First-principles data

According to PBEsol, an isolated Au adatom on strained Ru(0001) (in-plane εxx = εyy = −3%) (remark: not checked against measurements) has a hopping diffusion barrier E_hop along the lowest-barrier direction of 0.101 eV.
According to r2SCAN+rVV10, a Mn monomer on bare MgO(100) (remark: this method missed its lab check on barriers) has a hopping diffusion barrier E_hop along the lowest-barrier direction of 0.529 eV.
At the RPBE level, a F adatom on Al(100) (remark: the same calculation in r2SCAN+rVV10 missed its lab check on barriers) shows a hopping diffusion barrier E_hop along the lowest-barrier direction of 0.112 eV.
At the RPBE level, a Ni monomer on bare TiC(100) (remark: the same calculation in r2SCAN+rVV10 missed its lab check on barriers) shows a hopping diffusion barrier E_hop along the lowest-barrier direction of 0.107 eV.
At the RPBE level, a single Y atom adsorbed on TiN(111) with a complete O overlayer at the bulk-continuation N sites (remark: the same calculation in r2SCAN+rVV10 missed its lab check on barriers; an idealized termination) shows a hopping diffusion barrier E_hop along the lowest-barrier direction of 0.810 eV.
At the RPBE level, a H adatom on Rh(110) (remark: the same calculation in r2SCAN+rVV10 missed its lab check on barriers) shows a hopping diffusion barrier E_hop along the lowest-barrier direction of 0.173 eV.
According to RPBE, an Y adatom on Co(0001) (remark: the same calculation in r2SCAN+rVV10 missed its lab check on barriers) has a hopping diffusion barrier E_hop along the lowest-barrier direction of 0.074 eV.
According to r2SCAN+rVV10, a Ti adatom on Pt(100) (remark: this method missed its lab check on barriers; the adatom is metastable, as it's lower once it enters or rearranges the surface) has a hopping diffusion barrier E_hop along the lowest-barrier direction of 1.442 eV and an exchange diffusion barrier with a surface atom of 0.543 eV.